Crystal  Space group  Theory  Result
AuCuSc2C  P4/mmm, No. 123  r²SCAN  ratio of absorption cross-section to particle volume for a small sphere suspended in water at wavelengths of 400 to 700 nm 22 μm²/μm³; ratio of absorption cross-section to particle volume for a small sphere suspended in water at wavelengths of 700 to 1350 nm 9.1 μm²/μm³
RaPtCm2O5  P4/mbm, No. 127  r²SCAN  minimum platinum–oxygen bond distance d_min 2.02 angstrom; Cm–O nearest-neighbor distance 2.31 angstrom; minimum radium–oxygen bond distance d_min 2.99 angstrom
Al3ZnSc3Si2  P-62m, No. 189  r²SCAN  electronic density of states at the Fermi level N(EF) 0.52 per eV per atom
Rb2Cd5As4  Cmcm  r²SCAN+rVV10  me* 0.04 m_0
C30H20Co2N6O8  P-1  r²SCAN+rVV10  conduction-band effective mass at 11° to the b direction 11 m_0
ZnBa2SbAs  P21/m, No. 11  r²SCAN+rVV10  linear pressure coefficient of Eg -69.4 meV/GPa; calculated change in band gap per unit volumetric strain 2.11 eV; calculated direct band gap deformation potential ∂Eg,dir/∂ln V 2.11 eV; bulk modulus (K) 30.5 GPa
HfPdGa  P63/mmc  r²SCAN  mean Hf Bader volume 14.3 Å^3; mean Pd Bader volume 20.2 Å^3; mean Ga Bader volume 15.8 Å^3
Ti4PSe5  C2/m, No. 12  r²SCAN  titanium 3d density of states at the Fermi energy per eV per titanium atom 0.89; phosphorus 3p density of states at the Fermi energy per eV per phosphorus atom 0.029; selenium 4p density of states at the Fermi energy per eV per selenium atom 0.16
Sr2CePtO6  C2/m  HSE  calculated Eg (direct) 3.32 eV; calculated band gap including spin-orbit coupling 3.04 eV; calculated smallest direct gap including spin–orbit coupling (SOC) 3.10 eV
NpOSe  P4/nmm, No. 129  r²SCAN  magnetization M 1.00 μB/atom
AuPdTiHf  P4mm, No. 99  r²SCAN  real dielectric function ε1(633 nm) -0.81; imaginary part of the dielectric function at 633 nm 19
Pt2Eu3  R-3, No. 148  r²SCAN  magnetization M 4.26 μB/atom
La2CuAu4Al3  P-4m2  r²SCAN  colour parameter L* 80; a* -1; CIELAB yellow-blue coordinate b* 4; chroma (C*ab) 4
palladium(II) fluoride (PdF2)  P3121, No. 152  r²SCAN  magnetization M 0.00 μB/atom
Zn2PdTi  F-43m, No. 216  r²SCAN  intraband plasma frequency 3.18 eV; vF,rms 3.40 ×10⁵ m/s; ρλ 18.6 ×10⁻¹⁶ Ω m²
Mg14ZrBi  Amm2  r²SCAN  electronic density of states N(EF) with SO coupling 0.43 per eV per atom
Ca4MgAl3  Pbcm  r²SCAN  ρλ along the worst axis 183 ×10⁻¹⁶ Ω m²
CH6N6O  P21/c  r²SCAN+rVV10 shifted to the HSE06 gap  589 nm index of refraction with vibration direction nearly normal to (001) 1.52; nb(589 nm) 1.80; RI at 589 nm (vibration direction 3° from a) 1.82
C19H20O  Cmc21, No. 36  r²SCAN+rVV10  average Bader charge of C 0.03 e; average Bader charge of H 0.03 e; average Bader charge of O -1.20 e
Ga3CoLa3Si2  P-62m, No. 189  r²SCAN  per-atom electron population of the occupied La(5d) states 2.3; EF-referenced center of mass of the occupied La 5d partial DOS -2.48 eV; per-atom electron population of the occupied La(4f) states 0.2; EF-referenced center of mass of the occupied La 4f partial DOS -1.70 eV; per-atom electron population of the occupied Co(3d) states 7.8; EF-referenced center of mass of the occupied Co 3d partial DOS -1.82 eV
La2Pd4Sb3As  P-4m2  HSE  calculated band gap including spin-orbit coupling 0.00 eV
Cs2TlBr5  Pnma  r²SCAN+rVV10  me* 0.53 m_0
ZnAuCu14  Amm2, No. 38  r²SCAN  intraband plasma frequency 6.87 eV; vF,rms 8.79 ×10⁵ m/s; ρλ 9.72 ×10⁻¹⁶ Ω m²; lowest plasma frequency ωp 6.41 eV; highest plasma frequency ωp in any direction 7.32 eV; resistivity–mean free path product along the best axis 8.79 ×10⁻¹⁶ Ω m²
HgCu2S  I-42d, No. 122  r²SCAN  mean atomic volume 21.4 A^3/atom
InZn2CuSe4  I-42m, No. 121  r²SCAN  E(VB) − E(VB−1) 0.00 eV
VCsOF3  Pbam, No. 55  r²SCAN+U shifted to the HSE06 gap  refractive index extrapolated to infinite wavelength 1.61; electronic dielectric constant 2.59; index of refraction n for 589 nm light 1.63; zero-frequency electronic birefringence Δn(0) 0.175; optical anisotropy Δn (589 nm) 0.188; Abbe coefficient 51
CuIrRhZr  Pmmm, No. 47  r²SCAN  intraband plasma frequency 4.32 eV; vF,rms 3.49 ×10⁵ m/s; ρλ 10.6 ×10⁻¹⁶ Ω m²; lowest plasma frequency ωp 3.34 eV; highest plasma frequency ωp in any direction 4.97 eV; resistivity–mean free path product along the best axis 8.31 ×10⁻¹⁶ Ω m²
Pd2BaSi2  C2/c, No. 15  r²SCAN  EFG Vzz (Ba) 3.83 ×10²¹ V/m²; asymmetry parameter of the electric field gradient at Ba 0.71; magnitude of the Ba quadrupole coupling constant 21.9 MHz; position of the highest-frequency peak in the barium NQR spectrum 11.8 MHz; EFG Vzz (Pd) 6.58 ×10²¹ V/m²; asymmetry parameter of the electric field gradient at Pd 0.97
SnRhMn  P63/mmc, No. 194  r²SCAN  ratio of absorption cross-section to particle volume for a small sphere suspended in water at wavelengths of 400 to 700 nm 19 μm²/μm³; ratio of absorption cross-section to particle volume for a small sphere suspended in water at wavelengths of 700 to 1350 nm 8.1 μm²/μm³
Y2PdZn2  C2/m  r²SCAN  mean Y Bader volume 17.5 Å^3; mean Pd Bader volume 25.3 Å^3; mean Zn Bader volume 22.8 Å^3
CrBaF7  P21/c, No. 14  r²SCAN+U  minimum chromium–fluorine bond distance d_min 1.76 angstrom; NN F–F separation 1.96 angstrom; minimum barium–fluorine bond distance d_min 2.61 angstrom
Ti2KBr6  C2/m, No. 12  r²SCAN+U+rVV10  hull distance 20 meV/atom; ρ 3.59 g/cm3